DFT-r2SCAN gives a Br dopant on a Se site (BrSe) (2-fold site) in a sheet of SbGaSe2Te (substituted fraction x = 1/8) a substitution energy of 0.2 eV.

AM05 gives a P dopant on a Se site (PSe) (site 2 of 4) in ordered ZnS0.5Se0.5 (space group Pm, No. 6) (substituted fraction x = 1/8) (remark: doubtful: it includes the strain energy of another functional's geometry) a substitution energy of 2.0 eV.